When a (100)-oriented tetragonal SnAg2Au surface (No. 119) (4.3 Å thick film) is calculated with HISS (remark: doubtful), the work function Φ is 4.32 eV.
When tetragonal Ta3Te2 (No. 139) is calculated with rVV10, the K0 is 66 GPa.
When a sheet of SbGaSe2Te (Pm) (1 layer) is calculated with r2SCAN+D3(BJ) (remark: doubtful), the E_vac − E_VBM is 5.75 eV.
We ran PBEsol on a (010)-oriented monoclinic BiTl5Se4 surface (No. 12) (6.4 Å thick film) and found that its surface energy is 0.37 J m-2.
When HgZn4S2Te3 (R3m) is calculated with mBEEF (remark: doubtful: it includes the strain energy of another functional's geometry), the enthalpy of formation is -0.51 eV/atom.
We ran vdW-DF-cx on a silver atom occupying an iridium lattice site (AgIr) in L12 Ir3Ta (on 1 of 24 sublattice sites) and found that its density of states within about 0.4 eV of the Fermi energy is 0.413 states/eV per atom.
When tetragonal MoCaO4 (No. 125) is calculated with rSCAN (remark: doubtful), the orientationally averaged effective hole mass (harmonic average) is 1.947 mₑ.
When a (001)-oriented tetragonal AlFeGe surface (No. 129) (10.9 Å thick film) is calculated with r2SCAN+rVV10, the density of states within about 0.2 eV of the Fermi energy is 0.525 states/eV per atom.
We ran r2SCAN+rVV10 on a (0001)-oriented rhombohedral Ga3Pt3Sc surface (No. 148) (11.7 Å thick film) and found that its surface energy is 1.58 J m-2.
When a hydrogen atom occupying an oxygen lattice site (H_{O}) (2-fold site) in rhombohedral V2Sr3O8 (No. 166) (on 1 of 16 sublattice sites) is calculated with r2SCAN, the unit-cell parameter a is 5.642 Å, the c is 20.01 Å and the per-atom volume change ΔV/V0 is 0.632 %.
We ran PBEsol on an aluminum atom occupying a silicon lattice site (AlSi) (site 2 of 2) in monoclinic Y2Mg3Si3N8 (No. 6) (on 1 of 6 sublattice sites) and found that its substitution energy E_sub is 1.44 eV.
We ran r2SCAN on a neutral platinum-on-aluminum antisite (PtAl) (next to 6 Al, 2 Cu and 6 Ni) in tetragonal Al6CuNi4Pt (No. 99) (24-site supercell) and found that its average outward breathing displacement of the defect's nearest neighbours is 0.046 Å and its displacement d_max of the most displaced host atom is 0.152 Å.
When monoclinic CaP3 (No. 12) is calculated with HSE06 (remark: doubtful: it includes the strain energy of another functional's geometry), the enthalpy of formation is -0.70 eV/atom.
We ran v2-sregTM on cubic W (No. 229) and found that its density of states within about 0.4 eV of the Fermi energy is 0.448 states/eV per atom.
We ran PBEsol on tetragonal Bi2Zr4Sb (No. 122) and found that its density of states within about 0.4 eV of the Fermi energy is 0.755 states/eV per atom.
We ran HISS on the (100) surface of PtAg2 (P2/m) (20.8 Å film) and found that its density of states within about 0.2 eV of the Fermi energy is 0.287 states/eV per atom.
We ran r2SCAN+SOC on a (110)-oriented CsCl-type PtSc surface (11.5 Å thick film) (remark: doubtful: it includes the strain energy of another functional's geometry) and found that its surface energy is 1.24 J m-2.
When orthorhombic Tl2Al4Ga3Hf3 (No. 22) is calculated with LDA (remark: doubtful: it includes the strain energy of another functional's geometry), the enthalpy of formation is -0.27 eV/atom.
When a (001)-oriented monoclinic Y2OS2 surface (No. 14) (13.4 Å thick film) is calculated with HSE06, the mean NN distance is 2.397 Å, the film thickness (nucleus to nucleus) is 13.05 Å and the min. internuclear distance is 2.146 Å.
When a neutral rhodium-on-tin antisite (RhSn) in hexagonal SnRh3 (No. 194) (24-site supercell) is calculated with r2SCAN, the density of states within about 0.4 eV of the Fermi energy is 0.980 states/eV per atom.
We ran PBEsol on the (110) surface of Ru4GeSi3 (P4/mmm) (8.3 Å film) and found that its calculated Eg is 0.00 eV.
When a (110)-oriented orthorhombic SrKBr3 surface (No. 63) (12.6 Å thick film) is calculated with r2SCAN+rVV10, the surface energy is 0.40 J m-2.
When orthorhombic Ga5P2As3 (No. 44) is calculated with PBEsol, the enthalpy of formation is -0.35 eV/atom.
When an aluminum atom occupying an antimony lattice site (AlSb) in tetradymite-type Sb2SeTe2 (25% Al doping) is calculated with r2SCAN+rVV10, the ⟨d⟩ from the doped site to its 6 NNs is 3.127 Å and the per-atom volume change ΔV/V0 is 0.794 %.
We ran HSE06 on BaUO4 (Pbcm) and found that its calculated widest band gap in the vicinity of the Fermi level is 4.051 eV and its calculated occupied-unoccupied gap is 4.051 eV.
When a (001)-oriented tetragonal CuNb2 surface (No. 129) (9.0 Å thick film) is calculated with r2SCAN+SOC, the calculated Eg is 0.00 eV.
We ran LDA on a (100) slab of CuRbF3 (around 12 angstroms thick, outermost fluorine swapped out for hydrogen) and found that its density of states within about 0.2 eV of the Fermi energy is 0.232 states/eV per atom and its largest on-site spin moment is 0.000 Bohr magnetons.
When InAlBSb3 (Imm2) is calculated with HSE06 (remark: doubtful), the calculated Eg is 0.23 eV.
When a neutral hafnium-on-aluminum antisite (HfAl) in tetragonal AlFe2Hf (No. 123) (relative to the pure elements, supercell of 32 atoms) is calculated with r2SCAN, the E_f is -0.22 eV.
We ran HSE06 on a (001)-oriented orthorhombic Nb2HfGe surface (No. 63) (8.1 Å thick film) and found that its density of states within about 0.2 eV of the Fermi energy is 0.716 states/eV per atom.
When orthorhombic TiHfSi2O8 (No. 71) is calculated with r2SCAN, the enthalpy of formation is -3.08 eV/atom.
When AgSn4 (P4/nbm) is calculated with PET-MAD-S 1.6 (machine-learned potential), the GH is 10.27 GPa, the polycrystalline Young's modulus (Hill) is 28.82 GPa, the elastic modulus C11 is 73.22 GPa, the elastic modulus C12 is 48.14 GPa, the elastic modulus C13 is 44.23 GPa and the elastic modulus C33 is 48.50 GPa.